Calculated properties

Q: What does optB86b-vdW give for a neutral Ag vacancy (site 2 of 3) in Ag5Al in P4/mmm (24-atom cell, Ag-rich) (remark: doubtful: it includes the strain energy of another functional's geometry)?
A: The formation energy is 0.9 eV.

Q: What does r²SCAN+D3(BJ) give for a 2D sheet of O7SeTe2 in #31 (2 layers thick)?
A: The electron affinity is 4.8 eV.

Q: What does DFT-r2SCAN give for Mn2TiS4 in Cm?
A: The net magnetic moment is 1.4 μB/atom.

Q: What does DFT-HSE06 give for CoNi2PtSi5 in #156 (remark: doubtful: it includes the strain energy of another functional's geometry)?
A: The formation energy is -0.3 eV/atom.

Task: estimate the DFT-PBEsol result for the (010) Co5Cr surface in #38 (7.4 Å thick film) (remark: doubtful).
Answer: calculated band gap 0.0 eV

Task: estimate the r²SCAN+SOC result for a Nb atom occupying a Zr lattice site in K2O6TaZr in #225 (1 of 4 replaced).
Answer: substitution energy -0.4 eV

Q: What does DFT-r2SCAN give for a Fe atom occupying a Cr lattice site in CrMo4Ta3 in #123 (1 of 4 replaced)?
A: The density of states within about 0.4 eV of the Fermi level is 0.588 states/eV per atom, the spin polarisation near the Fermi level is 4.22 %, the net spin moment of the cell is 1.917 μB and the largest spin moment on one atom is 2.552 μB.

Q: What does HISS give for IrNiY2 in #123?
A: The density of states within about 0.4 eV of the Fermi level is 0.369 states/eV per atom.

Q: What does SCAN+rVV10 give for B3FeRu2 in #155?
A: The density of states within about 0.4 eV of the Fermi level is 0.318 states/eV per atom and the energy of mixing from RuB and FeB in the P-6m2 structure is 40.42 meV/atom.

Task: estimate the DFT-HSE06 result for S substituting for O (next to 1 Mo) in La6MoO12 in R-3 (8.33% S).
Answer: lattice constant c 10.16 Å, mean distance from the doped site to its nearest neighbour 2.620 Å and change in volume per atom 6.260 %

Q: What does LAK give for Ge2S4Se4SiSn in #3?
A: The mean electron effective mass is 0.80 m_e.

Task: estimate the DFT-PBEsol result for the (11-20) FeIO6Rb surface in #149 (5.0 Å thick film).
Answer: surface energy 0.7 J/m2